Computed values

Ta5Cu [#12]; DFT-r2SCAN; mean atomic volume: 17 Å³/atom
Ba2PtCoSb2 [P-6m2]; MACE-MPA-0 (machine-learned potential) (remark: without LO-TO splitting); highest phonon wavenumber at q = 0 (without LO–TO splitting): 167 cm-1
Ru2Si [#225]; DFT-HSE06; calculated band-gap energy: 0.0 eV
Ga7P2Bi2Sb3 [#160]; PET-MAD-S 1.6 (machine-learned potential); heat of formation: -0.2 eV/atom